Computed values

tetragonal Hg2STe (I-42d, tetragonal), I incorporated on the S sublattice, 1/8 substitution by DFT-LDA (remark: doubtful: it includes the strain energy of another functional's geometry) => substitutional energy 0.11 eV
monoclinic ZrO2 (P21/c), Ce substituting for Zr, 1 in 8 by GGA-PBEsol => substitutional energy 0.81 eV
Ta2Nb10Sn3As (Pmmm), Mg substituting for Sn (next to 10 Nb and 2 Ta), 1 in 6 by optB88-vdW (remark: doubtful: it includes the strain energy of another functional's geometry) => substitutional energy 1.30 eV
tetragonal BaSrMg2Bi4 (I4mm, tetragonal), Sb incorporated on the Bi sublattice (site 2 of 3), 1/20 substitution by r²SCAN => substitutional energy -0.36 eV
rhombohedral TiCuAl5 (R3m, rhombohedral), vanadium incorporated on the Ti sublattice, 1/4 substitution by r²SCAN (remark: doubtful: it includes the strain energy of another functional's geometry) => substitutional energy 0.27 eV
trigonal TiHf4NbC6 (P3m1, trigonal), P incorporated on the C sublattice (site 1 of 6), 1/24 substitution by GGA-PBEsol (remark: doubtful) => substitutional energy 0.78 eV
Li7TaO6 (R3), Sn substituting for Li (site 1 of 3), 1 in 14 by r²SCAN => substitutional energy 6.28 eV
trigonal Hf3Zr2TiN6 (P-3m1, trigonal), S incorporated on the N sublattice (site 2 of 3), 1/24 substitution by GGA-PBEsol => substitutional energy 2.69 eV
tetragonal Au5CuBi (P4/mmm, tetragonal), Ag incorporated on the Bi sublattice, 1/4 substitution by r2SCAN+SOC (remark: doubtful) => substitutional energy -0.10 eV
tetragonal NbPd14Ag (P4/mmm, tetragonal), Fe incorporated on the Pd sublattice (site 1 of 5), 1/28 substitution by HSE => substitutional energy -1.28 eV
orthorhombic ScInAl2N4 (Pmm2, orthorhombic), Zn incorporated on the Al sublattice (site 1 of 2), 1/8 substitution by r²SCAN => substitutional energy 3.88 eV
MgLa2Zn3In4 (C222), Cd substituting for In (site 2 of 3), 1 in 12 by HSE => substitutional energy 0.26 eV
tetragonal Ti5Ta3N4 (P4mm, tetragonal), Cl incorporated on the N sublattice (site 4 of 4), 1/16 substitution by r²SCAN => substitutional energy 4.73 eV
CuAu-ordered copper indium disulfide (P-4m2, tetragonal), Fe incorporated on the Cu sublattice, 1/8 substitution by r²SCAN => substitutional energy 0.64 eV
rhombohedral Ga4Al2N3P3 (R3, rhombohedral), C incorporated on the N sublattice, 1/6 substitution by N12 => substitutional energy 1.64 eV
monoclinic Ba3Zn4Ga2 (C2/m, monoclinic), Al incorporated on the Zn sublattice (next to 2 Ga and 1 Zn), 1/12 substitution by r²SCAN (remark: doubtful: it includes the strain energy of another functional's geometry) => substitutional energy -0.25 eV